First-principles data

We ran r²SCAN, with the LDA for the positron, unrelaxed on antiperovskite Mg3AsN (vacancy: N) and found that its nitrogen vacancy positron lifetime is 170 ps.